[r2SCAN meta-GGA] InSbO4 (P21/c): Debye sound velocity = 3.97 km s⁻¹, highest acoustic velocity v_max over all propagation directions = 7.74 km s⁻¹, minimum acoustic velocity v_min over all propagation directions = 2.35 km s⁻¹, acoustic impedance Z (polycrystal) = 46.0 MRayl, κ_min (Cahill, 300 K) = 1.21 W/(m·K)
[r2SCAN meta-GGA] In2TiO5 (Pnma): Debye sound velocity = 4.04 km s⁻¹, highest acoustic velocity v_max over all propagation directions = 7.41 km s⁻¹, minimum acoustic velocity v_min over all propagation directions = 3.51 km s⁻¹, acoustic impedance Z (polycrystal) = 42.7 MRayl, κ_min (Cahill, 300 K) = 1.22 W/(m·K)
[r2SCAN meta-GGA] La2Si3O9 (P63/m): Debye sound velocity = 3.08 km s⁻¹, highest acoustic velocity v_max over all propagation directions = 5.16 km s⁻¹, minimum acoustic velocity v_min over all propagation directions = 2.49 km s⁻¹, acoustic impedance Z (polycrystal) = 20.6 MRayl, κ_min (Cahill, 300 K) = 0.89 W/(m·K)
[r2SCAN+rVV10] Hg2CdTe2S (Cmc2_1): Debye sound velocity = 1.55 km s⁻¹, highest acoustic velocity v_max over all propagation directions = 3.41 km s⁻¹, minimum acoustic velocity v_min over all propagation directions = 1.24 km s⁻¹, acoustic impedance Z (polycrystal) = 21.7 MRayl, κ_min (Cahill, 300 K) = 0.32 W/(m·K)